- rhombohedral HfAl₂BaO₆ [R3̄]: HSE06 hybrid DFT calculated band-gap energy 5.58 eV